interstitial Sn in amorphous W₂C, relaxed from the largest voids, mean over sites by PBEsol on r²SCAN geometries (remark: the same calculation in r2SCAN missed its lab check; a learned potential made the glass; an estimate, as the glass settled further at some sites; single hops understate the barrier to diffusion) -> solution energy at the easiest hop's saddle (against bulk Sn) 5.55 eV